Calculated properties

Formula  Case  Theory  Remark  Result
NH₃-assisted hydrolysis of the Ge–Si bond in the SiGe cluster model Ge(SiH₃)₂(OH)-SiH₃ in aqueous solution  associative attack at 1 molar etchant, with 3 more water molecules included explicitly  r2SCAN-D4/SMD//B3LYP-D4  this method missed its lab check; ωB97M-V's barriers for Ge and SiGe are far above those from measured etch rates  maximum Gibbs energy rise from the reactants or any minimum to a later transition state at 25 °C 114.3 kJ/mol; log10 of the reaction rate per bond in 1/s from the Eyring equation at 25 °C with 1 M etchant -7.2
the aqueous cleavage of the Si-H bond of Si(OSiH3)(SiH3)2-H (a cluster model of silicon's native oxide) by NH2O⁻  3 further explicit waters, etchant at 1 mol/L, an alternative to the lowest path found, associative path  r2SCAN-D4/SMD//B3LYP-D4  this method missed its lab check  maximum Gibbs energy rise from the reactants or any minimum to a later transition state at 25 °C 52.9 kJ/mol
aqueous cleavage of the Ge-O bond of Ge(GeH3)2(OH)-OGeH3 (a cluster model of germanium's native oxide) by H2O2 (keeping its O-O bond)  associative attack at 1 molar etchant, with 3 more water molecules included explicitly  ωB97M-V/SMD//B3LYP-D4  this method missed its lab check  maximum Gibbs energy rise from the reactants or any minimum to a later transition state at 25 °C 90.5 kJ/mol; log10 of the reaction rate per bond in 1/s from the Eyring equation at 25 °C with 1 M etchant -3.1; base-10 logarithm of the second-order rate constant per bond in L/(mol·s) from the Eyring equation at 25 °C and infinite dilution -3.1
Ge-Si bond-breaking step in wet etching of SiGe (modeled by the GeH₂(SiH₃)-SiH₃ cluster) by liquid water  neat H₂O, direct path not via an adduct, 4 added explicit H₂O  ωB97M-V/C-PCM//B3LYP-D4  this method missed its lab check; a structure keeps a stray imaginary mode; ωB97M-V's barriers for Ge and SiGe are far above those from measured etch rates  maximum Gibbs energy rise from the reactants or any minimum to a later transition state at 25 °C 216.4 kJ/mol; log10 k (Eyring, per bond, k in s⁻¹, 25 °C, pure water) -25.1
Si-N bond breaking by HF₂⁻(aq) in SiCN modeled as a SiF₃-N(CH₃)₂ cluster  associative attack at 1 molar etchant, with 3 more water molecules included explicitly  ωB97M-V/SMD//B3LYP-D4  this method missed its lab check; ωB97M-V's Si-N barriers are far below those from measured etch rates  maximum Gibbs energy rise from the reactants or any minimum to a later transition state at 25 °C 58.3 kJ/mol; log10 of the reaction rate per bond in 1/s from the Eyring equation at 25 °C with 1 M etchant 2.6
the aqueous cleavage of the Si-O bond of Si(OH)3-OH by water (helped by H3PO4)  3 further explicit waters, etchant at 1 mol/L, a second alternative to the lowest path found, associative path  ωB97M-V/SMD//B3LYP-D4  this method missed its lab check  maximum Gibbs energy rise from the reactants or any minimum to a later transition state at 25 °C 78.7 kJ/mol
aqueous oxidation of the Ge-Si bond of GeH2-Si on an edge of a ten-atom cage cut from silicon and capped with H, as on a (100) face, with Si elsewhere (a cluster model of SiGe) by peracetic acid  concerted oxidation pathway, an alternative to the lowest one located, 3 additional explicit waters, etchant concentration 1 mol/L  ωB97M-V/C-PCM//B3LYP-D4  this method missed its lab check; ωB97M-V's barriers for Ge and SiGe are far above those from measured etch rates  maximum Gibbs energy rise from the reactants or any minimum to a later transition state at 25 °C 139.3 kJ/mol
the aqueous cleavage of the Zr-O bond of Zr(OH)3-OZr(OH)3 (a cluster model of ZrO2) by H3PO4  6 further explicit waters, etchant at 1 mol/L, a path on which the metal first binds the new group  ωB97M-V/SMD//B3LYP-D4  this method missed its lab check; the metal has fewer neighbors than in many solids, so may react far more easily than its film; the metal may hold too few waters; ωB97M-V's barriers on metals are below measured ones; forms with a further bridge, which can be much lower, were left out  maximum Gibbs energy rise from the reactants or any on- or off-path minimum to a later transition state at 25 °C 61.7 kJ/mol; log10 of the reaction rate per bond in 1/s from the Eyring equation at 25 °C with 1 M etchant 2.0